Calculated properties

Within ωB97X-D3(BJ), gaseous LiCl⁻ (doublet, anion of: lithium chloride) is found to have a zero-point vibrational energy (ZPVE) of 0.032 eV and a vibrational frequency (harmonic) of 513 cm^-1. Within DFT (r2SCAN), a complex of an O self-interstitial and a W atom occupying a Hf lattice site in HfZrO4 (Pc) (an ordered alloy, in its lowest form at each charge) (remark: not checked against measurements) is found to have a (-1/0) defect level above the top of the valence band of 2.81 eV, a pressure coefficient of ε(0/-1) − E_V of -1 meV/GPa and a pressure coefficient of the (0/-1) transition level relative to the conduction band, as depth below the CBM of 14 meV/GPa. A C atom (bonded to H and C, and to 2 Ir of the surface; one of 2 alike) of intact adsorbed C2H2 on clean Ir(111) (coverage 0.98 per nm²) was studied in r2SCAN ΔSCF on r2SCAN+rVV10 geometries (remark: not checked against measurements), where its C 1s core-level shift relative to C bonded to H and C in gas-phase C2H2 (adsorbate-free surface's work function added) equals -2.12 eV, its initial-state part of the C 1s shift (relative to C bonded to H and C in gaseous C2H2, after adding the adsorbate-free surface's work function) equals 2.17 eV and its final-state (screening) part of the C 1s shift (relative to C bonded to H and C in gaseous C2H2, after adding the adsorbate-free surface's work function) equals -4.29 eV. Within rev-vdW-DF2, the elementary step BHOC(CH3)(CHC(CH3)(O))(ads) → acac(ads) + BH(ads) on the Ru(10-11) surface (acac: acetylacetonate) (remark: a lower path, on which other bonds change too, may exist; the barrier may be too low, as DFT didn't follow the whole path) is found to have a B-O separation at the saddle point for the dissociating bond of 2.08 Å, a magnitude of the imaginary vibrational wavenumber at the saddle point, slab kept rigid of 132 cm^-1, a Q_ads^TS (Bader, net) of -1.01 e and an E_ZPE(TS) − E_ZPE(IS) of -0.05 eV. the third intermediate in the aqueous cleavage of the Si-N bond of Si(NH2)2(OH)-NHSiH3 (a cluster model of silicon nitride) by water (helped by ethylenediamine) (3 further explicit waters, etchant at 1 mol/L, associative path; at this point: adduct) was studied in B3LYP-D4/C-PCM, where its Si–N_LG distance (LG: leaving group) equals 2.028 Å. Within HSE06 on r2SCAN+rVV10 geometries, AlN, layered hexagonal, buckling suppressed by constraint, Lu dopant on 8.33% of cation sites (clamped to the wurtzite phase's (0001) plane at +3% biaxial strain, one quasi-random Al44Lu4N48 cell) (remark: not checked against measurements) is found to have a relative energy with respect to the wurtzite film of 200.2 meV per formula unit. MoNiP2 (P6_3/mmc) (r2SCAN structure) was studied in r2SCAN + SOC + Boltzmann transport with a constant mean free path (remark: the same calculation in r2SCAN missed its lab check; the mean Hall coefficient's sign depends on the scattering that is assumed), where its ordinary R_H at 295 K (H ∥ a, low-field limit, negative if electron-like) equals 3.21 ×10⁻¹⁰ m³/C, its initial slope dρ_H/dB of the ordinary Hall resistivity at 295 K for B ∥ c (negative if electron-like) equals -9.89 ×10⁻¹⁰ m³/C and its ordinary Hall coefficient R_0 in the weak-field limit at 295 K, averaged over directions (negative for electron-like carriers) equals -1.16 ×10⁻¹⁰ m³/C. Within LAK on r2SCAN geometries, an O atom (bonded to 2 In and 1 Ga; 3.70 Å from the defect) at interstitial H (charge -1; as a hydroxyl; nearest metals Zn at 2.3 Å, Zn at 2.6 Å, In at 2.9 Å, In at 3.0 Å and In at 3.3 Å) in InGaZnO4 (amorphous, low density, 5.24 g/cm³) (remark: such values missed their lab check; a learned potential made the glass; metals trap two of the electrons, and in HSE06 such forms are almost never as stable as charge +1) is found to have a ¹⁷O quadrupolar coupling constant C_Q of 4.16 MHz. Within r2SCAN-D4/SMD//B3LYP-D4, Si-N bond breaking by H3PO4(aq) in SiCN modeled as a Si(CH3)3-NHSiH3 cluster (3 further explicit waters, etchant at 1 mol/L, direct path with no adduct) (remark: this method missed its lab check) is found to have a ΔG of the reactant complex vs. separated reactants (25 °C) of 7.0 kJ/mol, a Gibbs energy of activation Δ‡G at 25 °C referenced to the separated reactants (Si–O bond making, Si–N bond breaking) of 48.9 kJ/mol and a free energy of the product complex with respect to the isolated reactants at 25 °C of -47.2 kJ/mol. The band of the bend of CH bonded to two C and Hf (mixed with the C-C stretch of CH bonded to two C and Hf; the 4th highest in wavenumber of 6 such; 2 modes per cell) at the reacting site after the step O-H* + HfCp(NMe2)3 → O-Hf(C5H5)(NMe2)2* + HNMe2 on α-cristobalite SiO2(101) with 4.9 single silanols per nm² (1.6 nm² cell) was studied in r2SCAN+rVV10 (remark: the product may have lower forms), where its contribution of the assigned motion to the band equals 59 %. Within RPBE//rev-vdW-DF2, SiHN(C(CH3)(NCH(CH3)2))(CH(CH3)2)* on CoSi2(111) (Si termination) (remark: the same calculation in rev-vdW-DF2 missed its lab check) is found to have a reaction energy of formation from gaseous CH4, NH3, SiH4 and H2 of 8.09 eV. gaseous NbOCl2 (name: dichlorooxoniobium) was studied in ωB97X-D3(BJ), where its zero-point vibrational energy (ZPVE) equals 0.141 eV. Within DFT (r2SCAN), layered hexagonal (held flat) AlN with Sc on 41.7% of the cation sites (clamped to the wurtzite phase's (0001) plane at +1% biaxial strain, one quasi-random Al28Sc20N48 cell) (remark: not checked against measurements) is found to have a unit-cell edge length a of 3.340 Å and a unit-cell dimension along the c axis of 4.464 Å. Mo (single atom) / free-standing 1L h-BN with one V_B was studied in rev-vdW-DF2 on r2SCAN+rVV10 geometries (remark: the same calculation in r2SCAN+rVV10 missed its lab check), where its depth of the deepest binding site below the free-atom energy (positive if bound) equals 9.77 eV, its ΔE_TS for atom permeation, referenced to the gas-phase atom equals -7.68 eV, its energy at the most stable site relative to an adatom on the pristine sheet equals -9.51 eV and its energy of the penetration transition state referenced to the adatom on the pristine sheet equals -7.42 eV. The etch step PF3(g) → F (on 1 Ti) + PF2 (on 1 O and 1 Ti) (PF3 breaking its P-F bond) on bare anatase TiO2(101) slab (1.16 nm² cell) was studied in RPBE//r2SCAN+rVV10 (remark: not checked against measurements), where its ΔE‡ relative to the adsorbed reactants equals 0.90 eV, its TS energy relative to isolated reactants equals 1.03 eV, its backward activation energy E_a,b equals 1.18 eV and its effective barrier (largest energy rise from an earlier to a later state along the pathway) equals 1.03 eV. Within DFT (r2SCAN), an O vacancy near the interface of amorphous Al2O3 on β-Ga2O3(-201) (1.1 Å into the β-Ga2O3 from interface 1, total charge +2, reaction: H in the O vacancy + H on a nearby anion → the vacancy + H2) (remark: one path at one site in one model; the reactants have a lower arrangement; not checked against measurements) is found to have a ΔE‡ (forward) of 0.40 eV and a reaction energy (negative = exothermic) of 0.18 eV. the gas-phase reaction CH3C(O)OH + Si(OH)(OSiH3)3 → H2O + Si(OSiH3)3(OC(O)(CH3)) (second reactant: a molecular model of a lone silanol; surface modeled: silica) was studied in PBE0-D3(BJ)//ωB97X-D3(BJ) (remark: not checked against measurements), where its activation enthalpy at 298 K relative to the separated reactants on the singlet surface equals 19.6 kJ/mol. Within HISS + one-dimensional multiphonon theory with HSE06 coupling, interstitial H next to interstitial N in monoclinic HfO2 (P21/c) (net spin 0 μB at charge 0 and 1 μB at charge -1) (remark: a lower electronic state was found; one charge is never the lowest (negative U); the host also self-traps holes; other routes probably dominate; such values missed their lab check badly, and real capture can be far faster) is found to have a σ_p (direct multiphonon, 300 K, q = -1) of 1.4e-19 cm². the surface reaction SiH3Br(a) → SiH3(a) + Br(a) on the Si termination of TiSi(210) (unit cell axes b < c < a) was studied in harmonic transition-state theory on r2SCAN+rVV10//rev-vdW-DF2 (remark: the same calculation in rev-vdW-DF2 missed its lab check on barriers; it probably has a faster way to split), where its log10 of the forward rate coefficient in s⁻¹ at 200 °C equals 12.4, its log10 of the forward rate coefficient in s⁻¹ at 300 °C equals 12.4, its log10 of the forward rate coefficient in s⁻¹ at 400 °C equals 12.4, its log₁₀(k_−1/s⁻¹), reverse step, per site with θ = 1 for each reacting adsorbate, T = 300 °C equals 10.4 and its log10 of the reactive sticking probability at 300 °C equals 0.0. Within ωB97M-V//ωB97X-D3(BJ), gaseous SiCl3(OtBu) (name: (tert-butoxy)trichlorosilane) (remark: not checked against measurements) is found to have an IP_vert of 10.75 eV, an IE_ad of 9.89 eV, an adiabatic electron affinity (AEA) of 0.24 eV and a vertical photodetachment energy of the anion of 2.47 eV. The reaction H* + H* → H2(g) (recombinative desorption) at the two atoms of one dimer (Si-H and Si-H) on Si(001)-(2×1)-H surface in which the nearest equivalent top-layer site not bonded to the reaction site holds one P atom (no H on P, 2.36 nm² cell) was studied in r2SCAN+rVV10 (remark: this method missed its lab check on barriers), where its activation energy equals 2.68 eV and its reverse activation barrier measured from the adsorbed final state equals 0.52 eV. Y on In's site in zinc-blende InAs (F-43m) (neutral, 1e20 defects/cm³) was studied in PBEsol (partly with r2SCAN force constants) + T-matrix and Boltzmann transport (remark: the same calculation in r2SCAN missed its lab check; the host's gap nearly or wholly closes in this functional), where its κ_L (300 K, defect mass perturbation only) equals 20.0 W/(m·K) and its κ_L (300 K, defect IFC perturbation only) equals 11.3 W/(m·K). An O atom (bonded to 3 In and 1 Zn; 3.76 Å from the defect) at interstitial H (charge -1; as H on metal; nearest metals In at 1.8 Å, Zn at 2.3 Å, Zn at 2.6 Å, Zn at 2.7 Å and In at 3.2 Å) in non-crystalline In-Zn oxide of metal composition In:Zn = 1:1 was studied in DFT (r2SCAN) (remark: not checked against measurements; a learned potential made the glass; usually not the lowest form at this charge; without the cell's charged background, about 0.2 eV higher per unit of positive charge; with the core hole its sign may differ), where its initial-state O 1s core-level binding energy shift relative to the O average in the defect-free film equals -0.10 eV and its O 1s binding energy shift without final-state effects, relative to the same atom in the absence of the defect equals -0.02 eV. The reaction [C2H4S2]H* + MoO2Cl2 → [C2H4S2]MoO2Cl* + HCl at a full inhibitor layer of 1,2-ethanedithiol (bound by ethanedithiol + NH2* → C2H5S2* + NH3; 3.4 per nm²) on amorphous Si3N4 with 4.3 NH2 and 4.3 NH per nm² (1.16 nm² cell) was studied in optB88-vdW//r2SCAN+rVV10 (remark: not checked against measurements; its edge-sharing tetrahedra may be unusually reactive; one patch of a glass that a learned potential made; the reference layer relaxed to a lower form; the slab has a lower form), where its E_TS relative to the separated reactants equals 0.16 eV, its transition-state energy relative to the adsorbed state equals 0.86 eV, its reaction energy from the separated reactants to the adsorbed products equals -0.45 eV and its ΔE, separated reactants → separated products equals -0.08 eV. Within ωB97X-V, the gas-phase ligand-exchange TS for MoCl5 + SiH2Cl2 → MoHCl4 + SiHCl3 (doublet path) is found to have a bond-forming Si···Cl distance of 2.40 Å and a Mayer bond order of the forming Si-Cl bond of 0.57. Within PBE0-D3(BJ), the gas-phase reaction BBr3 + H2O → BBr2(OH) + HBr is found to have a heat of reaction at 298 K (ΔH, negative if exothermic) of -63.2 kJ/mol and a molar reaction entropy Δ_rS_m at 298 K and 1 bar of 5 J/(mol K). CH4 adsorbate on a hydroxylated In2O3(111) surface (bixbyite structure) with a bridging OH coverage of 3.4 per nm² (coverage 0.56 per nm², intact) was studied in RPBE-D3//r2SCAN+rVV10 (remark: not checked against measurements), where its electronic adsorption energy ΔE_ads, exothermic negative equals -0.26 eV. the gas-phase dissociative electron attachment e⁻ + BH3(py) → BH2(py)⁻ + H (py: pyridine) was studied in CCSD(T)//ωB97X-D3(BJ) (remark: not checked against measurements), where its thermochemical threshold E_th(0 K) equals 2.49 eV. Cleavage fracture on a (111) plane decorated with Be_Al substitutional defects in Al (Fm-3m) (3.63 Be per nm² or 1 per 4 primitive cells of the plane, neutral cell, cut between atomic planes 2.30 Å apart) was studied in DFT (r2SCAN) (remark: not checked against measurements), where its change in work of separation per Be solute atom vs. the undoped crystal, without surface relaxation equals 0.27 eV, its ideal cleavage strength (rigid separation) equals 14.9 GPa and its relative change in cohesive strength (peak traction) vs. the pure crystal equals 9.4 %. perovskite-type SrTiO3 in which barium replaces 1 of the strontium atoms in 4 formula units ((111) film at +2% biaxial strain, space group Pm, pseudocubic axes a ≤ b ≤ c) was studied in PBEsol on r2SCAN+rVV10 geometries (remark: not checked against measurements; for one orientation of the dopants), where its average BEC of Ti along a equals 6.37 e, its mean Ti BEC along b equals 6.40 e, its mean Z*_cc(Ti) equals 6.40 e, its average BEC of O along a equals -3.00 e, its mean O BEC along b equals -3.01 e and its mean Z*_cc(O) equals -3.01 e. Within LDA on r2SCAN+rVV10 geometries, a free-standing (110) film of 10 cation layers cut from zinc blende (F-43m) AlN (indexed on a 4.4 × 4.4 × 4.4 Å cell, 2×2 cell, with 5 H2O taken up on each face per 54 Å² cell) (remark: not checked against measurements) is found to have an energy with respect to bulk wurtzite (P63mc) and gas-phase H2O at 0 K of -263.4 meV per cation and an energy of the crystal that it was cut from relative to the bulk wurtzite (P63mc) phase of 45.3 meV per cation. Within r2SCAN with a full core hole, an O atom (neighbours In at 2.11 Å (which has 6 O), In at 2.13 Å (6 O), In at 2.14 Å (6 O), In at 2.40 Å (6 O)) in amorphous In-Ga-Zn oxide (In:Ga:Zn = 3:1:1) (defect-free, quenched sample 3, 1 eV broadening, energy scale calibrated to ZnO's measured peak) (remark: such values missed their lab check; a learned potential made the glass) is found to have an O K-edge absorption onset at a cross section of 0.25 Mb of 531.57 eV, an O K-edge absorption centroid position in the 528–548 eV window of 538.25 eV, an O K-edge XAS peak position (1st of 2 peaks) of 533.7 eV and an absorption peak position E_peak at the O K edge (peak 2 of 2) of 539.1 eV.